Computed values

We ran HSEsol on FrTaCl6 (space group P63mc) and found that its theoretical least direct gap is 4.17 eV, its theoretical band gap with spin-orbit coupling is 4.08 eV, its density is 3.59 g/cm³ and its energy above competing phases is -80 meV/atom.
When RbCaCl3 (space group #148) is calculated with HSE06 hybrid DFT, the theoretical least direct gap is 6.82 eV.
We ran r²SCAN+U on CsKVF7 (space group #59) and found that its volume is 17.5 Å³ per atom.
When hexagonal ZnIn2S4 (space group #156) is calculated with r²SCAN+rVV10, the net moment is 0.00 μB per atom.
We ran r²SCAN+rVV10 on 1T-ZrSe2 and found that its density is 5.38 g/cm³, its energy above competing phases is -127 meV/atom and its cohesive energy is 5.36 eV/atom. When it is measured, the density is 5.47 g/cm³ and the cohesive energy is 5.09 eV per atom (heats of formation).
When Na5Cu3O6 (space group C2) is calculated with r2SCAN meta-GGA, the net moment is 0.00 μB per atom.
When Li2In2SnSi (space group I-42d) is calculated with HSE06 hybrid DFT, the theoretical band gap is 0.41 eV.
We ran r²SCAN+rVV10 on K2Al2As2O7 (space group #164) and found that its volume is 16.0 Å³ per atom.